Calculated properties

formula & space group & system & functional & remark & result \\
\hline
activated complex for nitrogen diffusion into the (0001) face of ruthenium & - & the most weakly bound atom of an adsorbed layer of 10.5 N atoms/nm² (6 per cell), with the others left on the surface, between its most stable site up to 2.15 Å deep and that 2.15 to 4.3 Å deep & rev-vdW-DF2 & - & N local-mode frequency, lower of two normal to the migration path, host frozen 699 cm⁻¹; vibrational wavenumber of N in the frozen host (upper of two modes normal to the path) 777 cm⁻¹ \\
β-Si3N4(0001) with surface group densities of 6.0 nm⁻² for NH2 and 6.0 nm⁻² for NH & - & etch step (*N)2(*NH)SiH + H2O(g) → (*N)2(*NH)Si(OH) + H2(g) (H2O replacing H), 1.50 nm² cell & r2SCAN+rVV10 & - & Si-O distance at the transition state (a bond that the reaction forms) 1.96 Å; H-H distance at the transition state (a bond that the reaction forms) 1.01 Å; scissile O–H bond length in the transition structure 1.19 angstrom; scissile Si–H bond length in the transition structure 1.73 angstrom; lower limit of the transition-state imaginary vibrational frequency 1042 cm⁻¹ \\
2H-MoS2 (P63/mmc) with As on 2.08% of the S sites (7.7×10²⁰ cm⁻³) & - & bulk layered crystal, periodic array of neutral dopants, at the undoped r2SCAN+rVV10 lattice, no spin-orbit coupling & TASK on r2SCAN+rVV10 geometries & not checked against measurements & depth of the Fermi level below the VBM 0.378 eV; EC − EF 1.530 eV \\
wurtzite ZnO & P63mc & Li on Zn's site next to N on O's site, charge -1, C3v symmetry & r2SCAN meta-GGA & - & average N–Zn bond length over 3 bonds to the defect N 1.917 angstrom; average Li–O bond length over 3 bonds to the defect Li 1.929 angstrom; total spin moment m_spin 1 μB \\
an isolated pair of neutral Al and S atoms & - & lowest electronic state found, relative to the separate atoms & scalar-relativistic MP2 & not checked against measurements & V(r = 0.125 Å) 10566.9 eV; V(r = 0.15 Å) 7758.6 eV; V(r = 0.2 Å) 4523.6 eV; V(r = 0.25 Å) 2841.5 eV; V(r = 0.3 Å) 1906.3 eV; V(r = 0.35 Å) 1356.9 eV \\
reaction Cu(dmap)2* + H* → Cu(dmap)* + Hdmap* on Al-terminated θ-CuAl2(001) & - & Hdmap: 1-dimethylamino-2-propanol, dmap: 1-dimethylamino-2-propoxide & harmonic transition-state theory on r2SCAN+rVV10//rev-vdW-DF2 & the same calculation in rev-vdW-DF2 missed its lab check on barriers; an earlier saddle may be higher & 200 °C forward rate constant per site at unit coverages, log10(k/s⁻¹) 1.0; 300 °C forward rate constant per site at unit coverages, log10(k/s⁻¹) 3.1; 400 °C forward rate constant per site at unit coverages, log10(k/s⁻¹) 4.5; log10 of the backward rate constant in site⁻¹ s⁻¹ at 300 °C and unit coverages 2.9 \\
(0001)-oriented wurtzite-type Al0.75Sc0.25N between Zr(0001) electrodes at zero bias & - & 8 cation planes thick, ordered alloy with zigzag chains of the rarer cation, hcp Zr strained to fit the film, single domain & r2SCAN+rVV10 & this method missed its lab check; an interface reacted; includes any change in the interface's bonding & electron barrier change ΔΦn upon polarization switching (away from the electrode minus toward it) -0.95 eV; thick-film-scaled change in the interfacial barrier EC − EF on ferroelectric switching (P away from minus toward the electrode) -0.90 eV; effective screening length λ_eff -0.034 angstrom \\
InGaZnO4 in the amorphous state & - & Zn atom (bonded to 4 O; 3.08 Å from the defect) at interstitial H (charge +1; as a hydroxyl; nearest metals Ga at 2.3 Å, In at 2.6 Å, Ga at 2.6 Å, Zn at 2.7 Å and Ga at 2.9 Å) & r2SCAN meta-GGA & such values missed their lab check; a learned potential made the glass & ⁶⁷Zn quadrupole coupling constant (C_Q) 20.1 MHz; asymmetry ηQ of the quadrupole coupling tensor 0.36 \\